Calculated properties

Formula, Space group, Case, Functional, Vacuum work function [eV]
RuRh₃, "P6₃/mmc, No. 194", "(0001) surface plane, 8.6-Å-thick slab", LDA, 5.57